* (100) cubic Mg₃SbN surface [Pm3̄m], top layer a half-occupied layer of MgSb, then Mg₂N, from the bulk band edges: HSE CBM depth below vacuum 3.4 eV
* (112̄0) trigonal Rb₂PtC₂ surface [P3̄m1], top layer Rb₂PtC₂, then Rb₂PtC₂, from the bulk band edges: HSE CBM depth below vacuum 1.2 eV
* (101) tetragonal AgCuAl₂Te₄ surface [I4̄], top layer Te, then Al, from the bulk band edges: r²SCAN+rVV10 CBM depth below vacuum 3.6 eV
* (001) triclinic Ge₇Si₂₅ surface [P1], top layer GeSi₃, then Ge₂Si₂, GeSi₃ and GeSi₃, from the bulk band edges: HSE CBM depth below vacuum 4.1 eV
* (022̄1) rhombohedral Ba₄RhO₆ surface [R3̄c], top layer a half-occupied layer of Ba₂Rh, then O, from the bulk band edges: r²SCAN CBM depth below vacuum 2.4 eV
* (201̄) monoclinic BaBiO₃ surface [C2/m], top layer a half-occupied layer of Bi, then 2 O, from the bulk band edges: HSE CBM depth below vacuum 2.9 eV
* SrNb8O14 [Pbam], (010) surface, ending in half a plane of O over O, from the bulk band edges: r²SCAN CBM depth below vacuum 5.4 eV
* AgCu2TaS4 [P-42m], (001) surface, ending in half a plane of Ag over 2 S, from the bulk band edges: r²SCAN CBM depth below vacuum 2.3 eV
* (010) triclinic Ca₃Cr₃(PO₄)₄ surface [P1̄], top layer O, then O and Ca, from the bulk band edges: r²SCAN+U CBM depth below vacuum 1.7 eV
* SmMoO4F [P21/c], (10-2) surface, ending in O over F and 2 O, from the bulk band edges: HSE (remark: 4f levels left out) CBM depth below vacuum 3.5 eV
* (010) monoclinic CaH₂P₂O₇ surface [C2/c], top layer 2 H, then 2 O and 2 O, from the bulk band edges: HSE CBM depth below vacuum 1.6 eV
* (110) tetragonal CdIn₂GeAs₄ surface [I4̄2m], top layer As, then 2 In, from the bulk band edges: HSE CBM depth below vacuum 4.7 eV